DFT results

Compound; Space group; System; Functional; Remark; top zone-centre optical mode [1/cm]
Rb2NbSeCl5; I4mm; at 6 GPa; PBEsol; without LO-TO splitting; 363